Simulation summary

Q: What does DFT (r2SCAN) give for an O atom (bonded to 2 In and 1 Ga at 1.80 to 2.29 Å) in amorphous InGaO_x (In/Ga = 1/2) (defect-free, melt-quenched sample 6) (remark: such values missed their lab check; a learned potential made the glass)?
A: The quadrupole coupling C_Q of ¹⁷O is -4.25 MHz and the field-gradient asymmetry η is 0.36.